At the r²SCAN+rVV10 level, a neutral Se vacancy in KPt2Se3 in P-3m1 (Se-rich) shows an energy of formation of 2.86 eV.

At the r²SCAN+U level, a neutral O-site vacancy in O4TiV2 in Fd-3m (O-rich conditions) shows an energy of formation of 6.25 eV.

According to r²SCAN, a neutral Ca vacancy in CaPd6As4 in P-6m2 (Ca-rich) has an energy of formation of 3.12 eV.

According to r²SCAN, a neutral S-site vacancy in CuNbS2 in P63/mmc (S-rich conditions) has an energy of formation of 4.06 eV.

At the r²SCAN+U level, a neutral O-site vacancy in O7Si2Ti2 in C2/m (O-rich conditions) shows an energy of formation of 5.55 eV.

At the r²SCAN+rVV10 level, a neutral O-site vacancy in Ba5O4 in I4/m (O-rich conditions) shows an energy of formation of 6.29 eV.

At the r²SCAN level, a neutral O vacancy in BaMn2Ru4O11 in C2/c (O-rich) shows an energy of formation of 3.23 eV.

According to r²SCAN, a neutral Zn-site vacancy in AuMgZn2 in I4/mmm (Zn-rich conditions) has an energy of formation of -0.12 eV.